Computed values

- Pa₃Cu₂Si₄ (protactinium copper silicide) [C2/m]: r2SCAN cell volume per atom 18.4 Å^3/atom
- LaRh₂SnP (lanthanum rhodium tin phosphide) [P4/nmm]: r2SCAN g(EF) 0.55 per eV per atom
- AgRuF₅ (silver ruthenium fluoride) [C2/c]: r2SCAN average QTAIM charge of Ag 0.90 e, average QTAIM charge of Ru 2.18 e, average QTAIM charge of F -0.62 e
- Y2InAl2 [Cmmm]: r2SCAN ε″ (interband, 3 eV) 18, ε″ (interband, 5 eV) 7.1